First-principles data

formula, case, theory, remark, nearest-neighbor distance of Mn [Å]
extra Mn atom in organosilicate glass (SiCOH) with one methyl group to each Si, "net charge +1, mean of per-cell minimum-energy sites", DFT-r2SCAN, this method missed its lab check; the glass is a bond-switching model, 2.23
one excess Mn atom in hydrogenated a-SiN at 20 at.% H, "net charge 0, mean of per-cell minimum-energy sites", DFT-r2SCAN, this method missed its lab check; the glass is a bond-switching model; the guest binds to a flaw of the glass in some cells, 1.86